r2SCAN gives orthorhombic NdHfAl2 in #57 (remark: 4f moments left out; the magnetic order is undecided) a magnetic moment per atom of 0.07 Bohr magnetons per atom.
HSE06 predicts that β-MnO2 in #136 has a HSE06 mean altermagnetic band splitting of 0.094 eV.
r2SCAN gives tetragonal ScSiO3 in #92 a cell volume per atom of 11.2 Å³ per atom.
r2SCAN+U predicts that monoclinic Ti2WO6 in #11 has a cell volume per atom of 13.3 Å³ per atom.